Simulation summary

Task: estimate the DFT (PBEsol) result for Ga₄AlInPAs₅ (Cm, No. 8).
Answer: volume 23.2 Å³/atom